Computed values

Ru (No. 194), B atoms dispersed at random in the lattice interstices, N_defects/N_sites = 3.1/100 by DFT (PBEsol) → minimum B–B nearest-neighbor distance 2.70 Å, closest B···Ru contact 1.99 Å, minimum Ru–Ru nearest-neighbor distance 2.49 Å
NiSi2 (No. 225), B randomly substituted for Si, defect-to-lattice-site ratio 12.1:100, corresponding to 18% of the silicon positions by DFT (PBEsol) → minimum B–B nearest-neighbor distance 1.89 Å, closest B···Ni contact 1.96 Å, closest B···Si contact 2.08 Å, minimum Ni–Ni nearest-neighbor distance 2.69 Å, closest Ni···Si contact 2.16 Å, minimum Si–Si nearest-neighbor distance 2.47 Å